First-principles data

r²SCAN predicts that the tin-oxygen pair (Sn_Si–O_i) in quartz (silica) (space group P3221) (charge 0) has a Bader charge of O (one atom 1.0 Å from the defect's centre) of -0.63 e, a Bader charge of O (one atom 1.7 Å from the defect's centre) of -0.86 e, a Bader charge of O (one atom 2.3 Å from the defect's centre) of -1.43 e, a Bader charge of O (one atom 2.4 Å from the defect's centre) of -1.42 e, a Bader charge of O (one atom 2.5 Å from the defect's centre) of -1.42 e and a Bader charge of Si (one atom 2.8 Å from the defect's centre) of 3.22 e.

r²SCAN predicts that the fluorine-magnesium pair (F_O–Mg_Zn) in IGZO (space group P2/m) (Ga and Zn ordered in rows, charge +1, on the O site with 1 Zn at 1.98 Å and 3 In at 2.15 to 2.17 Å) has a Bader charge of O (one atom 2.2 Å from the defect's centre) of -1.37 e, a Bader charge of O (mean over 2 atoms 2.3 Å from the defect's centre) of -1.38 e, a Bader charge of In (mean over 3 atoms 3.0 Å from the defect's centre) of 1.95 e, a Bader charge of O (one atom 3.1 Å from the defect's centre) of -1.35 e, a Bader charge of O (mean over 2 atoms 3.5 Å from the defect's centre) of -1.29 e and a Bader charge of O (one atom 3.6 Å from the defect's centre) of -1.27 e.

r²SCAN on r²SCAN+rVV10 geometries predicts that a surface O atom (bonded to Hf, and to Mo of the adsorbate; 0.8 Å below the adsorbate-free surface's top heavy atom) beside intact adsorbed MoF6 on a-HfO2 functionalized with OH at 6.7 groups/nm² (coverage 0.84 per nm²) (remark: one small patch, and a learned potential made the glass; partly dissociated, with a bond stretched by over 18%; a bond of the surface opens) has a Bader charge of O (ground state) of -0.88 e.

r²SCAN on r²SCAN+rVV10 geometries predicts that a surface O atom (bonded to H and Al, and to W of the adsorbate; level with the adsorbate-free surface's top heavy atom) beside intact adsorbed WOCl4 on a-Al2O3 functionalized with OH at 7.2 groups/nm² (coverage 0.90 per nm²) (remark: one small patch, and a learned potential made the glass; the surface is metastable, as it has a lower form; a bond of the surface opens) has a Bader charge of O (ground state) of -1.43 e and a Bader charge of O (with the core hole, counting its charge) of -0.89 e.

r²SCAN gives an iridium atom occupying a zirconium lattice site in monoclinic zirconia (space group P21/c) (charge -1, atom: O with 3 Zr at 2.07 to 2.13 Å, 2.9 Å from the defect) a Bader charge of O (ground state) of -1.30 e and a change in the Bader charge of O (from the perfect crystal) of 0.06 e.

r²SCAN gives the magnesium-nitrogen pair (Mg_Hf–N_O) in HZO (space group Pc) (polar orthorhombic phase, Hf and Zr in alternate (001) planes, charge -1, on the O site with 2 Hf at 2.04 to 2.14 Å and 1 Zr at 2.17 Å) a Bader charge of O (one atom 1.3 Å from the defect's centre) of -0.95 e, a Bader charge of O (one atom 2.2 Å from the defect's centre) of -1.38 e, a Bader charge of O (one atom 2.4 Å from the defect's centre) of -1.32 e, a Bader charge of O (one atom 2.6 Å from the defect's centre) of -1.37 e, a Bader charge of Zr (one atom 2.7 Å from the defect's centre) of 2.63 e and a Bader charge of Hf (one atom 2.9 Å from the defect's centre) of 2.60 e.